[r2SCAN with half a core hole] a-InGaZnO4 (low density, 4.75 g/cc), O atom (of a hydroxyl; neighbours Zn at 2.11 Å (which has 4 O), In at 2.24 Å (5 O), Zn at 2.25 Å (4 O); H at 0.975 Å; 0.98 Å from the defect) at interstitial H (charge +1; as a hydroxyl; nearest metals Zn at 2.4 Å, Zn at 2.4 Å, Ga at 2.7 Å, In at 2.9 Å and Zn at 3.4 Å), 1 eV broadening, energy scale calibrated to ZnO's measured peak (remark: such values missed their lab check; a learned potential made the glass): O K-edge absorption threshold (taken at a cross-section of 0.25 Mb) = 533.18 eV, E_centroid (O K-edge XAS, 528–548 eV) = 539.59 eV, location of the 1st of 3 maxima in the O K-edge absorption cross-section = 536.4 eV, E_peak (O K-edge XAS, 2nd of 3 peaks) = 539.0 eV, energy of the 3rd of 3 peaks in the O K-edge XAS spectrum = 540.7 eV